formula  theory  adsorption energy of the last O atoms added [eV]  mean Ead of atomic oxygen [eV]
iridium (111) surface with adsorbed O from an O2 exposure of 30 × 10⁻⁶ Torr·s at 200 K  the mean of r2SCAN and BEEF-vdW  -1.26  -1.38